crystal; symmetry; system; method; remark; result; experiment
Au₂SiS₃; Cc; -; hybrid DFT (HSE06); -; energy of formation -0.31 eV per atom; -
ZnSnSb₂; I4̄2d; (001) in-plane biaxial strain of +2.4%; AM05; -; theoretical band gap 0.00 eV; unstrained ZnSnSb2 (chalcopyrite, I-42d): band gap = 0.4 eV
InGa3As2Sb2; R3m; +1.5% biaxial strain in the (11-20) plane; DFT (r2SCAN); -; strain normal to the (11-20) plane -0.869 %; -
Sr2NiCuSb2; P-6m2; -; HISS; without LO-TO splitting; top optical phonon 206 cm⁻¹; -
Mn3Fe5; R32; -; DFT-PBEsol; -; "density of states within about 0.2 eV of the Fermi level 1.551 states/eV per atom; spin polarisation near the Fermi level 0.23 %; largest spin moment on one atom 1.512 μB"; -
PtIrSi; P4/nmm; constrained to the PtNiSi lattice; DFT (r2SCAN); -; "mean distance to the nearest neighbour 2.252 Å; mean distance from the Ir site to its 12 nearest neighbours 2.579 Å"; -
ordered CsLaS₀.₅Se₁.₅; P3m1; (0001) in-plane biaxial strain of -0.75%; hybrid DFT (HSE06); -; theoretical band gap 2.97 eV; -
ZnGa₂SnAs₄; I4̄2m; -; hybrid DFT (HSE06); -; volume 24.2 Å³ per atom; -